{"formula": "PdNi3Ga3Al", "sg": "R3", "case": "neutral Pd-on-Al antisite, 32-atom cell, from the pure elements", "xc": "r2SCAN+rVV10", "formation energy [eV]": 1.71}
{"formula": "ScTiAl6", "sg": "P4/mmm", "case": "neutral Al vacancy (next to 8 Al, 2 Sc and 2 Ti), 32-atom cell, from the pure elements", "xc": "HSE", "remark": "doubtful: it includes the strain energy of another functional's geometry", "formation energy [eV]": 1.25}
{"formula": "orthorhombic BiHO6Se2", "sg": "Cmc2_1, orthorhombic", "case": "V_O× defect (site 3 of 4), 60-atom cell, from the pure elements", "xc": "rVV10", "formation energy [eV]": 2.29}
{"formula": "FrMnF3", "sg": "Pm-3m", "case": "neutral F vacancy, 30-atom cell, from the pure elements", "xc": "HSE", "remark": "doubtful: it includes the strain energy of another functional's geometry", "formation energy [eV]": 6.13}
{"formula": "triclinic FrO3Sb", "sg": "P-1, triclinic", "case": "V_Fr× defect, 30-atom cell, from the pure elements", "xc": "GGA-PBEsol", "remark": "doubtful: the cell isn't fully relaxed", "formation energy [eV]": 4.55}
{"formula": "trigonal Al2Ca2Se5", "sg": "P-3m1, trigonal", "case": "V_Se× defect (6-fold site), 36-atom cell, from the pure elements", "xc": "r2SCAN+D3(BJ)", "formation energy [eV]": 5.03}
{"formula": "monoclinic AgCa2Zn5", "sg": "P2_1/m, monoclinic", "case": "V_Zn× defect (8-fold site), 32-atom cell, from the pure elements", "xc": "PET-OMAD-S (machine-learned potential)", "formation energy [eV]": 1.04}
{"formula": "Co3CuAl4", "sg": "P4/mmm", "case": "neutral Co vacancy (site 2 of 2), 32-atom cell, from the pure elements", "xc": "WC", "remark": "doubtful: it includes the strain energy of another functional's geometry", "formation energy [eV]": 1.29}
{"formula": "Sc2CoNiGa10", "sg": "P4/mmm", "case": "neutral Ga-on-Sc antisite, 28-atom cell, from the pure elements", "xc": "r2SCAN+SOC", "formation energy [eV]": 3.56}
{"formula": "rhombohedral In3Mg2S8Ti", "sg": "R-3m, rhombohedral", "case": "Ti_Mg× defect, 28-atom cell, from the pure elements", "xc": "r²SCAN", "formation energy [eV]": 0.91}
{"formula": "monoclinic Pt3SSe7Ti", "sg": "Cm, monoclinic", "case": "V_Se× defect (site 3 of 7), 24-atom cell, from the pure elements", "xc": "HSE06+D3(BJ)", "remark": "doubtful: it includes the strain energy of another functional's geometry", "formation energy [eV]": 2.47}
{"formula": "tetragonal AuHfPd2", "sg": "P4/mmm, tetragonal", "case": "Hf_Au× defect, 32-atom cell, from the pure elements", "xc": "GGA-PBEsol", "formation energy [eV]": 0.48}
{"formula": "trigonal Na2IrF6 (disodium hexafluoroiridate)", "sg": "P-31m, trigonal", "case": "Ir_i× defect, 27-atom cell, from the pure elements", "xc": "LDA", "remark": "doubtful: it includes the strain energy of another functional's geometry", "formation energy [eV]": 3.44}
{"formula": "Zr4Bi3", "sg": "I-43d", "case": "neutral Zr vacancy, 28-atom cell, Zr-rich", "xc": "r²SCAN", "formation energy [eV]": 0.63}
{"formula": "monoclinic Ca3Ga5", "sg": "P2_1/m, monoclinic", "case": "V_Ca× defect (next to 4 Ca and 11 Ga), 32-atom cell, Ga-rich", "xc": "GGA-PBEsol", "formation energy [eV]": 1.04}
{"formula": "rhombohedral AlAs3Ga4N2", "sg": "R3m, rhombohedral", "case": "V_N× defect (next to 4 Ga), 30-atom cell, from the pure elements", "xc": "GGA-PBEsol", "remark": "doubtful: it relaxed to a cell whose proportions differ from the given one's by over 8%", "formation energy [eV]": 0.67}
{"formula": "tetragonal LaScSn6", "sg": "P4/mmm, tetragonal", "case": "V_La× defect, 32-atom cell, from the pure elements", "xc": "r²SCAN", "formation energy [eV]": 2.52}
{"formula": "MgAgSn", "sg": "F-43m", "case": "neutral Mg-on-Ag antisite, 24-atom cell, from the pure elements", "xc": "r²SCAN", "formation energy [eV]": 0.54}
{"formula": "trigonal P2Pd2Zr", "sg": "P-3m1, trigonal", "case": "C_i× defect, 30-atom cell, from the pure elements", "xc": "r²SCAN", "formation energy [eV]": 2.79}
{"formula": "orthorhombic AuInTe2", "sg": "Pbcn, orthorhombic", "case": "V_Au× defect, 32-atom cell, from the pure elements", "xc": "r2SCAN+D3(BJ)", "remark": "doubtful", "formation energy [eV]": 0.63}
{"formula": "Ti12PtIn3", "sg": "P4/mmm", "case": "neutral Pt-on-In antisite (site 2 of 2), 32-atom cell, from the pure elements", "xc": "LDA", "remark": "doubtful: it includes the strain energy of another functional's geometry", "formation energy [eV]": -0.86}
{"formula": "LaPtGaN", "sg": "P4/nmm", "case": "neutral Ga-on-La antisite, 32-atom cell, from the pure elements", "xc": "r²SCAN", "formation energy [eV]": 4.62}
{"formula": "Cd6STe5", "sg": "P3m1", "case": "neutral F interstitial, 36-atom cell, from the pure elements", "xc": "WC", "remark": "doubtful: it includes the strain energy of another functional's geometry", "formation energy [eV]": -2.02}
{"formula": "tetragonal AsBaGePd2", "sg": "I4/mmm, tetragonal", "case": "V_Pd× defect (5-fold site), 30-atom cell, from the pure elements", "xc": "r2SCAN-L", "remark": "doubtful: it includes the strain energy of another functional's geometry", "formation energy [eV]": 1.32}
{"formula": "trigonal Al9CuMoW", "sg": "P312, trigonal", "case": "Mo_Al× defect (site 2 of 4), 36-atom cell, from the pure elements", "xc": "SOGGA11", "remark": "doubtful: it includes the strain energy of another functional's geometry", "formation energy [eV]": -0.24}
{"formula": "orthorhombic C4FeK2O4", "sg": "Fddd, orthorhombic", "case": "V_K× defect, 44-atom cell, from the pure elements", "xc": "HSE", "remark": "doubtful: it includes the strain energy of another functional's geometry", "formation energy [eV]": 2.76}
{"formula": "trigonal S10Sn2Ti2Zr", "sg": "P3m1, trigonal", "case": "V_S× defect (site 7 of 10), 45-atom cell, from the pure elements", "xc": "r2SCAN+D3(BJ)", "formation energy [eV]": 2.03}
{"formula": "monoclinic S4Se4Sn3Ta", "sg": "P2/m, monoclinic", "case": "V_Se× defect (next to 3 Sn), 24-atom cell, from the pure elements", "xc": "rVV10", "formation energy [eV]": 1.29}
{"formula": "tetragonal AlCuPt2", "sg": "I4/mmm, tetragonal", "case": "V_Pt× defect, 32-atom cell, from the pure elements", "xc": "HSE", "remark": "doubtful: it includes the strain energy of another functional's geometry", "formation energy [eV]": 2.20}
{"formula": "tetragonal ordered ZnS0.75Te0.25", "sg": "P-4m2, tetragonal", "case": "Zn_Te× defect, 32-atom cell, from the pure elements", "xc": "LDA", "remark": "doubtful: it includes the strain energy of another functional's geometry", "formation energy [eV]": 2.71}
{"formula": "rhombohedral ordered GaSe0.5S0.5", "sg": "R3m, rhombohedral", "case": "Se_Ga× defect (next to 1 Ga and 3 Se), 28-atom cell, from the pure elements", "xc": "rev-vdW-DF2", "remark": "doubtful", "formation energy [eV]": 2.97}
{"formula": "rhombohedral Cl6LuNa3", "sg": "R3, rhombohedral", "case": "V_Na× defect (site 3 of 3), 30-atom cell, from the pure elements", "xc": "r2SCAN+D4", "formation energy [eV]": 5.59}